Within PBE0-1/3, Ga3AlP2N2 (space group Pm) is found to have a calculated electronic band gap of 2.3 eV.
HfZrO4 (hafnium zirconate) (space group Pmmn) ([010], [100] shear strain component = +2.25%) was studied in HSEsol, where its calculated electronic band gap equals 5.8 eV.
Within MS2, Nb4AlC2As (space group P-6m2) is found to have a calculated electronic band gap of 0.0 eV.
Within r2SCAN+SOC, Nb5Mo3 (space group Cmmm) (lattice fixed to that of V5Mo3) is found to have a calculated electronic band gap of 0.0 eV.